| Compound | Space group | Theory | Frequency of the lowest Γ-point optical mode (negative values denote imaginary frequencies) [cm⁻¹] |
|---|---|---|---|
| CuGaF4 | R-3m, no. 166 | SevenNet-l3i5 (machine-learned potential) | -33.83 |